Calculated properties

- beta-Ga2O3 (C2/m), As on O's site, on the O site with 3 Ga neighbours at a mean 1.87 Å, net spin 1 μB at charge +2 and 0 μB at charge +1, in a metastable form at charge +2: r²SCAN (remark: one charge is never the lowest (negative U); such energies were too low in their lab check) Eem for electron capture at q = +2 (vertical, if radiative) 1.48 eV
- diamond cubic Si, substitutional N (NSi), total magnetic moment 0 μB for q = +1 and 1 μB for q = 0: HISS (remark: such values missed their lab check) Eem for electron capture at q = +1 (vertical, if radiative) 0.36 eV, vertical photoionisation energy for electron release from charge state 0 1.34 eV, vertical emission energy for radiative capture of a hole by the defect in charge state 0 0.08 eV, Franck-Condon photoionization energy for hole release from charge +1 1.06 eV
- monoclinic HfO2, Au substituting for Hf (AuHf), total magnetic moment 0 μB for q = -1 and 1 μB for q = -2: DD-r²SCAN (remark: the host also self-traps holes; such values missed their lab check) vertical emission energy for radiative capture of a hole by the defect in charge state -2 2.35 eV, Franck-Condon photoionization energy for hole release from charge -1 5.17 eV
- β-Si3N4 (No. 176), antisite Si on the N sublattice (SiN), on N bonded to 3 Si at 1.73 Å on average, magnetization 1 μB per cell at charge +2 and 0 μB per cell at charge +1: HISS (remark: such values missed their lab check) Eem for electron capture at q = +2 (vertical, if radiative) 5.02 eV, Franck-Condon photoionization energy for hole release from charge +2 1.60 eV
- quartz (SiO2) (No. 154), Ir substituting for Si (IrSi), spin magnetic moments of 1 and 2 μB in charge states -2 and -3, respectively, metastable in charge state -2: DD-r²SCAN (remark: a lower electronic state was found; the spin is unsure; an unsure charge correction; such values missed their lab check) Eem for electron capture at q = -2 (vertical, if radiative) 0.77 eV, vertical photoionisation energy for electron release from charge state -3 3.81 eV, vertical emission energy for radiative capture of a hole by the defect in charge state -3 6.77 eV, Franck-Condon photoionization energy for hole release from charge -2 9.81 eV
- alpha-Ge, substitutional Rh (RhGe), total magnetic moment 0 μB for q = +1 and 1 μB for q = 0: HSE06 (remark: such energies were too low in their lab check) Eem for electron capture at q = +1 (vertical, if radiative) 0.44 eV, vertical photoionisation energy for electron release from charge state 0 0.65 eV, vertical emission energy for radiative capture of a hole by the defect in charge state 0 0.14 eV, Franck-Condon photoionization energy for hole release from charge +1 0.35 eV
- 4H-SiC, S substituting for Si (SSi), Si_k site, net magnetic moment 0 μB when the charge is +2 and 1 μB when it is +1: DD-r²SCAN (remark: the same atoms are lower as another defect; such values missed their lab check) Eem for electron capture at q = +2 (vertical, if radiative) 0.49 eV, vertical photoionisation energy for electron release from charge state +1 2.69 eV, vertical emission energy for radiative capture of a hole by the defect in charge state +1 0.81 eV, Franck-Condon photoionization energy for hole release from charge +2 3.01 eV
- tetragonal HfSiO4 (No. 141), Hf monovacancy (VHf), total magnetic moment 1 μB for q = +1 and 0 μB for q = 0: HISS (remark: such values missed their lab check) Eem for electron capture at q = +1 (vertical, if radiative) 4.92 eV, vertical photoionisation energy for electron release from charge state 0 8.17 eV, Franck-Condon photoionization energy for hole release from charge +1 3.28 eV